antifluorite magnesium germanide, +1% uniaxial strain along [001] / DFT-HSE06 / density: 3.088 g/cm3 / average nearest-neighbor distance: 2.767 angstrom / shortest bond length from Mg to its first coordination sphere: 2.767 angstrom / longest Mg–neighbour distance in the first coordination sphere: 2.767 angstrom / mean transverse normal strain: -0.155 % [experiment: unstrained Mg2Ge (antifluorite, Fm-3m): density = 3.08 g/cm³]